Calculated properties

(0001)-oriented hexagonal BiCuSr surface (P63/mmc) by r2SCAN+rVV10 => surface energy γ 0.98 J m⁻²
(311)-oriented tetragonal LaNaPb2 surface (P4/mmm) by LDA => surface energy γ 0.71 J m⁻²
(010)-oriented orthorhombic B6CLi surface (Amm2) by r2SCAN+rVV10 => surface energy γ 2.53 J m⁻²
Rb2PbO2 (P-1), (010) surface by r2SCAN+rVV10 => surface energy γ 0.33 J m⁻²
(103)-oriented tetragonal Al2MgSe4 surface (I-4) by r2SCAN+rVV10 => surface energy γ 0.77 J m⁻²
NbCoRu (Imma), (101) surface by r²SCAN => surface energy γ 2.57 J m⁻²
Hf5Zr3N2 (Ibam), (031) surface by r²SCAN => surface energy γ 1.81 J m⁻²
(101)-oriented orthorhombic Sn2Y surface (Cmcm) by r²SCAN => surface energy γ 0.93 J m⁻²
(100)-oriented tetragonal Ag7Li surface (P4/mmm) by r²SCAN => surface energy γ 0.95 J m⁻²
(112)-oriented monoclinic InPd8Sb2 surface (C2/m) by r²SCAN => surface energy γ 1.15 J m⁻²
(111)-oriented monoclinic Cu8Ge3 surface (C2/m) by r²SCAN => surface energy γ 1.01 J m⁻²
HoZrAl4 (F-43m), (111) surface by r²SCAN => surface energy γ 1.48 J m⁻²